Simulation summary

Formula & Space group & Method & Remark & Result \\
\hline
amorphous-SiO$_{2}$/mostly crystalline HfO$_{2}$ interface with an oxide layer of Ba and V in a 50:50 ratio & - & r2SCAN with HSE06's opening & a learned potential made the glass & computed slab energy gap (E$_{c}$ − E$_{v}$) 3.285 eV \\
tetragonal AlInAs$_{2}$(112) [zincblende (110)]/tetragonal AgInS$_{2}$(110) interface, coincidence cell 3 & - & r2SCAN+rVV10 & not checked against measurements & VBO (AlInAs$_{2}$ relative to AgInS$_{2}$) 0.54 eV; CBO (AlInAs$_{2}$ relative to AgInS$_{2}$) 0.88 eV \\
Ir(111) on Sr-ended SrHfO3(101) (orthorhombic perovskite structure) & - & r2SCAN+rVV10 & - & interfacial separation 2.52 Å \\
tetragonal CoPt(001)/monoclinic AlGa$_{3}$N$_{4}$(010) [wurtzite (11-20)] interface & - & r2SCAN+rVV10 with HSE06 band edges & this method failed a lab check: a barrier's change between two metals on one substrate & n-type Schottky barrier 1.41 eV; p-type Schottky barrier 2.32 eV \\
Mg(0001)/Al-terminated Ti$_{2}$AlN(0001) interface & - & r2SCAN+rVV10 & - & ideal work of separation 1.73 J/m²; W$_{ad}$ (capped at 2γ_metal) 1.33 J/m²; Young's contact angle 0 degrees; interfacial separation 2.46 Å \\
chalcopyrite ZnSnSb$_{2}$(110)/trigonal BaSb$_{2}$O$_{6}$(10-11) junction & - & r2SCAN+rVV10 & - & ideal work of separation 0.83 J/m²; shortest nearest-neighbour distance across the interface 1.90 Å; interface dipole barrier -0.67 eV \\
LaInO3 & Pnma & dielectric-dependent hybrid r2SCAN & - & computed fundamental gap including SOC 5.32 eV \\
GaAs$_{0.875}$P$_{0.125}$/In$_{0.125}$Al$_{0.875}$P on a (001) Al$_{0.375}$Ga$_{0.625}$P substrate & - & HSE06+SOC & - & CBO (In$_{0.125}$Al$_{0.875}$P relative to GaAs$_{0.875}$P$_{0.125}$) -0.548 eV; VBO (GaAs$_{0.875}$P$_{0.125}$ relative to In$_{0.125}$Al$_{0.875}$P) 1.075 eV; computed band gap of GaAs$_{0.875}$P$_{0.125}$ 1.585 eV; computed band gap of In$_{0.125}$Al$_{0.875}$P 2.112 eV \\
Sc5Pb3 on Si(001) & - & r2SCAN with HSE06 band edges & this method failed its lab check & n-type Schottky barrier 0.14 eV; p-type Schottky barrier 0.98 eV \\
cubic Ba$_{3}$SnO(110)/monoclinic Lu$_{2}$SiO$_{5}$(20-1) interface & - & r2SCAN+rVV10 with HSE06 band edges & this method failed a lab check: a barrier's change between two metals on one substrate & n-type Schottky barrier 1.22 eV; p-type Schottky barrier 5.29 eV \\
ZrO$_{2}$ with a MoNi overlayer & - & r²SCAN & a learned potential made the glass; this method failed a lab check: effective work function on HfO₂ & gate electrode EWF 4.204 eV \\
P63/mmc InSe(0001) on I-42d CuAlSe2(110) & - & r2SCAN+rVV10 & - & ideal work of separation 0.19 J/m²; shortest nearest-neighbour distance across the interface 3.46 Å; interface dipole barrier 0.06 eV \\